[MACE-MPA-0 (machine-learned potential)] C15 Co2Y, under biaxial strain of -1.6% in the (111) plane: strain-induced change in total energy = 3.845 meV atom⁻¹, mean in-plane stress (negative in compression) = -2.550 GPa
[PET-MAD-S 1.6 (machine-learned potential)] PdSn (Pnma), +1.5% uniaxial strain along [100]: strain-induced change in total energy = 0.754 meV atom⁻¹, uniaxial stress (tension positive) = 0.830 GPa